Computed values

substrate-free Hf₀.₅Zr₀.₅O₂ film with a thickness of 5 cation layers, cut parallel to the (111) plane of the polar Pca21 crystal, polar axis along c, alternating Hf/Zr layers, 1 F⁻ added to the positive face and 1 F substituted for O on the negative face per 1×2 cell (91 Å²); r2SCAN+rVV10 (remark: not checked against measurements; the k-mesh can miss a band edge); ionization potential (IP) on the positive-polarization side: 6.54 eV; ionisation potential at the negatively polarised face: 7.11 eV; depth of the conduction band minimum below the vacuum level of the positive polar face: 2.95 eV; EA (negative polar face): 3.52 eV; theoretical band gap (counting any surface states): 3.59 eV
substrate-free ZrO₂ film with a thickness of 6 cation layers, cut parallel to the (001) plane of the polar Pca21 crystal, polar axis along c, 1×2 cell, OH⁻ added to the positive face and H⁺ to the negative face, 3 of each per 53 Å² cell; HSE06 on r2SCAN+rVV10 geometries (remark: not checked against measurements; sensitive to the arrangement of H; the k-mesh can miss a band edge); ionization potential (IP) on the positive-polarization side: 7.77 eV; ionisation potential at the negatively polarised face: 7.20 eV; depth of the conduction band minimum below the vacuum level of the positive polar face: 2.52 eV; EA (negative polar face): 1.94 eV; theoretical band gap (counting any surface states): 5.26 eV
substrate-free HfO₂ film with a thickness of 8 cation layers, cut parallel to the (101) plane of the polar Pca21 crystal, Ps along c, 1 × (NH₂⁻ on the + face, H⁺ on the − face) adsorbed per cell of area 36 Å²; r2SCAN+rVV10 (remark: not checked against measurements; sensitive to the arrangement of H; the k-mesh can miss a band edge); ionization potential (IP) on the positive-polarization side: 6.25 eV; ionisation potential at the negatively polarised face: 5.89 eV; depth of the conduction band minimum below the vacuum level of the positive polar face: 1.99 eV; EA (negative polar face): 1.64 eV; theoretical band gap (counting any surface states): 4.26 eV
isolated Al₂O₃(001) slab of 5 cation layers built from the θ phase (C2/m), Miller indices referred to a 11.8 × 2.9 × 5.6 Å cell, clean surface; r2SCAN+rVV10 (remark: not checked against measurements; the k-mesh can miss a band edge); depth of the valence band maximum below the higher of the two surface vacuum levels: 6.86 eV; ionization potential (IP) at the face with the lower vacuum level: 6.52 eV; EA (higher-vacuum-level surface): 3.83 eV; E_vac − E_CBM on the side where the vacuum level is lower: 3.49 eV; theoretical band gap (counting any surface states): 3.03 eV
freestanding (210)-oriented brookite (Pbca) TiO₂ film 6 cation layers thick, Miller indices referred to a 9.2 × 5.4 × 5.1 Å cell, clean surface; r2SCAN+rVV10 (remark: the same calculation in HSE06 missed its lab check; the k-mesh can miss a band edge); average bulk-referenced IP of the two surfaces: 7.53 eV
cubic MgO (110) slab model (rock salt, Fm-3m, 10 cation layers, no substrate), 2 by 2 cell, each surface having taken up 2 HCl for every 50 Å²; one-shot HSE06 on r2SCAN+rVV10 orbitals and geometries (remark: this method missed its lab check; sensitive to the arrangement of H; the k-mesh can miss a band edge); average bulk-referenced IP of the two surfaces: 8.76 eV
freestanding AlN thin film with (112̄0) orientation and 10 cation layers derived from the wurtzite structure (P63mc), H₂O uptake: 3 per 27 Å² per face; r2SCAN+rVV10 (remark: the same calculation in HSE06 missed its lab check; sensitive to the arrangement of H; the k-mesh can miss a band edge); average bulk-referenced IP of the two surfaces: 6.20 eV